DFT results

When the (Si_{Y} + Si_{Y}) complex in cubic Y₂O₃ (Ia3̄) (charge +1, spin 1/2, on the Y site with 6 O at a mean 2.28 Å and the Y site with 6 O at a mean 2.28 Å, about C1 symmetry, nucleus: Y with 6 O at 2.25 to 2.81 Å, 3.82 Å from the atom with the most spin) is calculated with HSE06 (remark: hardly checked against measurements for such a metal; this charge is never the stable one; the orbital term is left out, and may be large; the isotropic part lacks core polarization), the principal ⁸⁹Y hyperfine value (smallest in size) is -59.6 MHz, the principal ⁸⁹Y hyperfine value (middle in size) is -61.3 MHz and the principal ⁸⁹Y hyperfine value (largest in size) is -76.2 MHz.